Calculations on a Ca-for-Hf substitution in monoclinic HfO2 (#14) (total magnetic moment 1 μB for q = -1 and 0 μB for q = -2) with DD-r2SCAN (remark: one charge is never the lowest (negative U)) yield a mass-weighted lattice relaxation ΔQ between the -1 and -2 charge states of 3.17 amu^½ Å and a max. atomic displacement, -1/-2 of 0.17 Å.
Calculations on Si solute at the Σ11 (113)/[1-10] symmetrical tilt grain boundary of bcc Mo (areal solute density 1/0.99 nm⁻²) with DFT-PBEsol (remark: only its sign in r2SCAN was checked against measurements) yield a change in ideal work of separation per segregant atom, Rice-Wang thermodynamic model, segregant at its most favourable site on either fracture surface (negative if embrittling) of -0.26 eV.
With LAK on r2SCAN geometries, we obtain for an O atom (bonded to 2 Ga and 1 Zn; 3.16 Å from the defect) at interstitial H (charge -1; as a hydroxyl; nearest metals Zn at 2.4 Å, Zn at 2.6 Å, In at 2.8 Å, In at 2.8 Å and In at 2.9 Å) in amorphous InGaZnO4 (remark: such values missed their lab check; a learned potential made the glass; it may ionize in a larger cell; metals trap two of the electrons, and in HSE06 such forms are almost never as stable as charge +1; the sign means little, as η is near 1) a ¹⁷O C_Q of -4.94 MHz.
Calculations on Ru(acac)(CO)2 adsorbed on Ru(0001) precovered with 15.7 Si per nm² (1.59 nm² cell, acac: acetylacetonate) with r2SCAN+rVV10//rev-vdW-DF2 (remark: the same calculation in rev-vdW-DF2 missed its lab check on clean surfaces; the search may have missed a lower arrangement of the layer) yield an E_f (vs. Ru(s), CH4(g), H2O(g), H2(g)) of 7.05 eV.
With ωB97X-D3(BJ), we obtain for the transition state of the gas-phase reaction CoCp(CO) + SiH3NHSiH3 → CoH(N(SiH3)2)Cp(CO) (singlet path; second reactant: a molecular model of an imide bridge; surface modeled: silicon nitride) an abs(ν_imag) of 1086 cm-1 and a Σq_Hirshfeld (atoms of reactant 1) of 0.22 e.
Calculations on an O atom (bonded to 3 In and 1 Zn at 1.98 to 2.33 Å) in amorphous oxide of In and Zn in the atomic ratio 1:1 (quenched sample no. 2, free of defects) with r2SCAN with semicore states (remark: such values missed their lab check; a learned potential made the glass) yield a ¹⁷O C_Q of -2.59 MHz.
Calculations on an In atom (bonded to 5 O; to 6 O without the defect; 2.56 Å from the defect) at an O vacancy (charge +2; the missing O was bonded to 2 In and 2 Zn; nearest metals In at 2.2 Å, Zn at 2.3 Å, Zn at 2.4 Å, In at 2.6 Å and Zn at 3.4 Å) in amorphous oxide of In and Zn in the atomic ratio 1:2 with HSE06 on r2SCAN geometries (remark: such values missed their lab check, which had only other elements; a learned potential made the glass; includes a lasting rearrangement of the glass) yield a ¹¹⁵In C_Q of -229 MHz.
Calculations on the elementary step CH3CH(C)OH* + * → CH3CHC* + OH* on Co(0001) with r2SCAN+rVV10//rev-vdW-DF2 (remark: not checked against measurements) yield a reaction energy at infinite separation of the adsorbed species of -1.12 eV.
Calculations on LaGaBi2 (#191) (structure optimized with r2SCAN) with HSE06 + Boltzmann transport with a constant mean free path (remark: not checked against measurements; without dispersion, so weakly bound layers or chains may lie too far apart) yield a three-axis-averaged transverse orbital Δρ/ρ(0) at Bℓ = 100 T nm (ℓ the mean free path) of 11 %, a three-axis-averaged transverse orbital Δρ/ρ(0) at Bℓ = 1000 T nm (ℓ the mean free path) of 190 %, a longitudinal orbital MR (three-axis average, field × mean free path = 100 T nm) of 5.8 % and a longitudinal orbital MR (three-axis average, field × mean free path = 1000 T nm) of 65 %.
Calculations on the addition MoO2Cl2(g) + SiH4(g) → Mo(SiH3O)(OH)Cl2(g) with transition-state theory with Eckart tunneling on r2SCAN-D4//ωB97X-D3(BJ) (remark: not checked against measurements; needs a change of spin, so may be far slower; may be far slower at low pressure; a path in another spin may be far faster) yield a log10 of the high-pressure rate constant k∞ (cm³ molecule⁻¹ s⁻¹) on the singlet potential energy surface at T = 100 °C of -34.4, a log10 of the high-pressure rate constant k∞ (cm³ molecule⁻¹ s⁻¹) on the singlet potential energy surface at T = 200 °C of -30.1, a log10 of the high-pressure rate constant k∞ (cm³ molecule⁻¹ s⁻¹) on the singlet potential energy surface at T = 300 °C of -27.2 and a log10 of the high-pressure rate constant k∞ (cm³ molecule⁻¹ s⁻¹) on the singlet potential energy surface at T = 400 °C of -25.1.
Calculations on interstitial O in amorphous In-Ga oxide (In:Ga = 1:2) (at a site where it rests at charge 0 as a peroxide ion, with O bonded to Ga at 1.82 Å, and O bonded to Ga at 1.81 Å, Ga at 2.22 Å, Fermi level at the conduction band minimum, against ½O2) with HISS (remark: a learned potential made the glass; not checked against measurements, and a related check on crystals missed; one site in one model; includes a lasting rearrangement of the glass) yield a formation energy at charge -2 of -2.80 eV.
Calculations on an O atom (of a hydroxyl; neighbours Zn at 2.02 Å (which has 4 O), In at 2.25 Å (5 O), In at 2.40 Å (5 O); H at 0.992 Å; 0.99 Å from the defect) at interstitial H (charge +1; as a hydroxyl; nearest metals Zn at 2.5 Å, In at 2.6 Å, Ga at 2.6 Å, In at 2.7 Å and In at 3.0 Å) in amorphous In-Ga-Zn-O (In:Ga:Zn = 4:1:1) with DFT-r2SCAN (remark: such values missed their lab check; a learned potential made the glass) yield a ¹⁷O C_Q of -4.35 MHz and an asymmetry parameter of the nuclear quadrupole interaction of 0.23.
Calculations on an isolated pair of neutral Co and Nb atoms (lowest electronic state found, head-on collision, by centre-of-mass energy) with scalar-relativistic r2SCAN (remark: not checked against measurements; r2SCAN's free Co atom has a configuration that isn't the lowest in CCSD(T)) yield a classical turning point at 1 eV of 1.573 Å, a classical turning point at 3 eV of 1.508 Å, a classical turning point at 10 eV of 1.378 Å, a classical turning point at 30 eV of 1.213 Å and a classical turning point at 100 eV of 0.996 Å.
With a collision-limit estimate on r2SCAN-D4//PBE0-D3(BJ), we obtain for the gas-phase reaction AsH2(OMe) → AsH2 + OMe (remark: not checked against measurements) a log10(k∞,max/s⁻¹) at 200 °C of -9.6, a log10(k∞,max/s⁻¹) at 300 °C of -4.8 and a log10(k∞,max/s⁻¹) at 400 °C of -1.4.
Calculations on an adsorbed Ta monomer on TiN(111) with a full NH overlayer that continues the N sublattice (including reactive configurations with the surface) with r2SCAN+rVV10 (remark: this method missed its lab check; it reacts with the surface, and a lower structure may well be missing; an idealized termination) yield an adsorption energy relative to the isolated gas-phase atom (positive = exothermic) of 8.35 eV.
With B3LYP-D4/C-PCM, we obtain for the first intermediate species in the mechanism by which HF2⁻ splits the Ge–O linkage of GeCl2(OH)–OGeH3 (a molecular cluster model of GeO2) in water (3 further explicit waters, etchant at 1 mol/L, associative path; at this point: adduct) a distance between the central Ge and the leaving O of 1.781 Å, a length of the new Ge-F bond of 1.854 Å and an angle between the newly formed bond and the leaving-group bond of 90 °.
Calculations on the aqueous reaction H2O + Si(SiH3)3(OSiH3) → Si(OH)(SiH3)2(OSiH3) + SiH4 (undissociated molecules at 1 mol/L in pure water, no explicit solvent) with LC-ωPBE-D3(BJ)/SMD//B3LYP-D4 (remark: checked against only a few measurements) yield a ΔG at 25 °C of -84.1 kJ/mol.
With RPBE//rev-vdW-DF2, we obtain for CCN(a) → CN(a) + C(a), Al3Ta(110), Al termination (remark: not checked against measurements) a reaction energy at infinite separation of the adsorbed species of 1.42 eV.
Calculations on wurtzite AlN with Zn on 12.5% of the cation sites and Ge on 12.5% of the cation sites (stress-free, one quasi-random Al36Zn6Ge6N48 cell, single domain) with DFT-PBEsol (remark: not checked against measurements) yield a stiffness coefficient C11 of 352 GPa, a stiffness coefficient C12 of 131 GPa, a stiffness coefficient C13 of 102 GPa, a stiffness coefficient C33 of 351 GPa and a stiffness coefficient C44 of 98 GPa.
Calculations on a complex of a Si-for-Zr substitution and interstitial F in m-ZrO2 (charge -1, atom: O with 1 Si at 1.60 Å and 2 Zr at 2.14 to 2.23 Å, 1.6 Å from the defect) with HSE06 ΔSCF on r2SCAN geometries (remark: such values missed their lab check) yield an O 1s BE shift referenced to the same crystallographic site in the pristine host of 1.38 eV and an O 1s binding energy minus its site-averaged value in the defect-free lattice of 1.13 eV.
With r2SCAN on HSE06 geometries, we obtain for a complex of a B-for-Si substitution and interstitial C in 4H-SiC (#186) (4H polytype, charge 0, spin 1/2, on the hexagonal site of Si, about Cs symmetry, nucleus: Si with 4 C at 1.86 to 1.89 Å, 2.65 Å from the atom with the most spin, mean of 2 alike) (remark: the isotropic part lacks core polarization) an A_iso(²⁹Si) of -75.2 MHz and an anisotropic ²⁹Si hyperfine constant b (A∥ = a + 2b) of -3.53 MHz.
Calculations on the etch step (*O)SiF3 + CH2F2(g) → *OCH2F + SiF4(g) (CH2F2 breaking the last Si-O back bond; once the site has reacted with 2 HF) on OH-terminated SiO2(101) (α-cristobalite, single silanols, 4.9 OH nm⁻²) (1.63 nm² supercell) with r2SCAN+rVV10 (remark: charges from the smooth valence density) yield a q_Bader(reacting Si) at the TS of 3.32 e, a q_Bader(reacting O) at the TS of -1.50 e, a q_Bader(reacting C) at the TS of 0.77 e and a q_Bader(reacting F) at the TS of -0.83 e.
With DFT-PBEsol, we obtain for the band of the antisymmetric B-H stretch of BH2 bonded to two Si (one mode per cell) at the reacting site after the step BH3(g) + H* → BH2* + H2(g) (at a surface Si atom) on H-covered Si(001)-2×1 (2.4 nm² cell) (remark: not checked against measurements; the product may have lower forms) an IR band intensity per simulation cell (electric field along the surface normal) of 0.0 km/mol.
Calculations on the gas-phase dissociative electron attachment e⁻ + SnMeCl3 → SnCl3 + CH3⁻ with PBE0-D3(BJ)//ωB97X-D3(BJ) (remark: not checked against measurements) yield a thermodynamic threshold energy at 0 K of 2.87 eV.
Calculations on the elementary step NH3(ads) + Cl(ads) → NH2(ads) + HCl(ads) on the Si-terminated (111) surface of CoSi2 with r2SCAN+rVV10//rev-vdW-DF2 (remark: the same calculation in rev-vdW-DF2 missed its lab check; a lower minimum lies just before the saddle) yield an activation barrier with respect to the separately adsorbed reactants of 1.28 eV.
With ωB97M-V/SMD//B3LYP-D4, we obtain for the first transition state in the aqueous cleavage of the Si-Ge bond of Si(GeH3)(OH)2-GeH3 (a cluster model of SiGe) by HF with H3O⁺ (3 further explicit waters, etchant at 1 mol/L, its parts already together, associative path; at this point: Si-F forms and H transfer) a Si-Ge Wiberg bond order (bond to the leaving group) of 0.85, an IAO net charge q(Si) of the central atom of 1.17 e, a leaving Ge atom charge (IAO) of 0.10 e and a WBI of the forming Si–F bond of 0.23.
Calculations on the gas-phase dissociation SbMe2(iPr) → SbMe2 + iPr with B2GP-PLYP-D3(BJ)//ωB97X-D3(BJ) (remark: not checked against measurements) yield a bond strength (BDE, 0 K) of 2.22 eV.
Calculations on a surface Cu atom (bonded to 9 Cu, and to Ti of the adsorbate; level with the adsorbate-free surface's top heavy atom; one of 3 alike) beside the adsorbed product of the step Ti(NMe2)4 → Ti(NMe2)3* + NMe2* on uncovered (111) face of copper (surface concentration Γ = 1.14 nm⁻²) with r2SCAN+rVV10 (remark: the product may have lower forms) yield a Cu-Cu bond length (min) of 2.45 Å, a largest bonded Cu–Cu distance of 2.56 Å and a Cu(surface)-Ti(adsorbate) bond distance of 3.07 Å.
With r2SCAN+rVV10, we obtain for Gd-doped wurtzite Al0.67Sc0.33N with Gd on 4.17% of cation sites (0 GPa, Al30Sc16Gd2N48 quasirandom supercell, single configuration) (remark: this method missed its lab check) an electromechanical coupling factor kt² of 21.8 %.
Calculations on a Cl atom (in Cl4Ta; bonded to Ta, and to Ir of the surface; Cl-Ta 2.56 Å, Cl-surface Ir 2.40 Å; one of 2 alike) of reacted TaCl5 (split into Cl4Ta (on Ir and O) and Cl (on Ir)) on Ir(111)-(2×2) with 0.25 ML of O in fcc sites (surface concentration Γ = 0.98 nm⁻²) with RPBE ΔSCF on r2SCAN+rVV10 geometries (remark: not checked against measurements; other products may be lower) yield a Cl 2p3/2 CLS w.r.t. site-averaged Ta-bound Cl in TaCl5(g) (adsorbate-free surface WF added) of -2.26 eV.
With PBEsol ΔSCF on HSE06 geometries, we obtain for a Zr atom (bonded to 5 O at 2.05 to 2.42 Å; 2.4 Å from the defect's centre; 2.0 Å into the amorphous ZrO2 from the interface) at an O vacancy (charge +1; spin moment 1 μB; 3.1 Å into the amorphous ZrO2 from the interface) in a stack of non-crystalline ZrO2 layer over a non-crystalline Al2O3 underlayer (remark: atoms' shifts narrowly missed their lab check; one small model of the interface; the mean of any spin-split line; includes a wider rearrangement of the stack) a Zr 3d binding energy shift relative to the average inside the defect-free amorphous ZrO2 of -0.41 eV.
Calculations on the gas-phase ion-pair formation e⁻ + IrCl3(OH) → IrCl2(OH)⁺ + Cl⁻ + e⁻ with B2GP-PLYP-D3(BJ)//ωB97X-D3(BJ) (remark: not checked against measurements) yield a thermodynamic threshold energy at 0 K of 7.82 eV.